[RPBE] orthorhombic Ni3Dy2B6 (Cmmm, no. 65), (221) facet: E_ads(C) from RPBE = 1.57 eV, E_ads(O) from RPBE = -1.20 eV, difference in energy of adsorption (C minus O) at the GGA-RPBE level = 2.77 eV
[RPBE] hexagonal SnIrTh (P-62m, no. 189), (11-21) facet: E_ads(C) from RPBE = 2.79 eV
[RPBE] trigonal Sn2GaRh2 (P-3m1, no. 164), (0001) facet: E_ads(C) from RPBE = 3.71 eV, ΔE_CH3* (RPBE) = 0.91 eV, RPBE ΔΔE_ads (C − CH3) = 2.80 eV
[RPBE] orthorhombic NiThSb (Pnma, no. 62), (101) facet: E_ads(C) from RPBE = 2.09 eV
[RPBE] Re10Ga11Si9 (P4), (001) surface: E_ads(C) from RPBE = 2.55 eV, E_ads(O) from RPBE = 0.41 eV, difference in energy of adsorption (C minus O) at the GGA-RPBE level = 2.14 eV
[RPBE] Pt4PbAs4P2 (Cc), (001) surface: E_ads(C) from RPBE = 3.62 eV, ΔE_CH3* (RPBE) = 0.20 eV, RPBE ΔΔE_ads (C − CH3) = 3.42 eV
[RPBE] hexagonal AlNiTb (P-62m, no. 189), (11-21) facet: E_ads(C) from RPBE = 2.07 eV
[RPBE] orthorhombic IrPrGe2 (Immm, no. 71), (001) facet: E_ads(C) from RPBE = 2.47 eV
[RPBE] tetragonal Ni4Nd2GeP3 (P4mm, no. 99), (103) facet: E_ads(C) from RPBE = 3.06 eV
[RPBE] SmCo2Si2 (I4/mmm), (001) surface: E_ads(C) from RPBE = 2.38 eV, ΔE_CH3* (RPBE) = 0.21 eV, RPBE ΔΔE_ads (C − CH3) = 2.17 eV
[RPBE] tetragonal InPd2La2 (P4/mbm, no. 127), (001) facet: E_ads(C) from RPBE = 1.83 eV
[RPBE] orthorhombic NiMoB (Pnma, no. 62), (210) facet: E_ads(C) from RPBE = 1.88 eV, E_ads(O) from RPBE = -1.11 eV, difference in energy of adsorption (C minus O) at the GGA-RPBE level = 2.99 eV
[RPBE] orthorhombic RhNiNd2C4 (Pmm2, no. 25), (111) facet: E_ads(C) from RPBE = 2.37 eV
[RPBE] tetragonal Ni2NdSb2 (P4/nmm, no. 129), (100) facet: E_ads(C) from RPBE = 2.79 eV
[RPBE] alpha-iron disilicide, (101) facet: E_ads(C) from RPBE = 2.67 eV, E_ads(O) from RPBE = -0.60 eV, difference in energy of adsorption (C minus O) at the GGA-RPBE level = 3.27 eV
[RPBE] trigonal Sn2CuNi (P-3m1, no. 164), (10-10) facet: E_ads(C) from RPBE = 3.33 eV, ΔE_CH3* (RPBE) = 0.79 eV, RPBE ΔΔE_ads (C − CH3) = 2.54 eV
[RPBE] LaIr2B2 (Fddd), (111) surface: E_ads(C) from RPBE = 2.22 eV